Computed values

[RPBE on r2SCAN geometries] RuTi [Pm3̄m], vacancy-mediated migration of palladium, replacing ruthenium, with a ruthenium-site vacancy as its partner (remark: not checked against measurements): solute–vacancy binding energy (positive = attractive) = 0.14 eV